DFT results

| Compound | Space group | Case | Method | Electron affinity [eV] |
|---|---|---|---|---|
| lanthanum titanium trioxide (LaTiO3) | C2/m | (001) facet, 11.7 Å thick film | r2SCAN | 2.5 |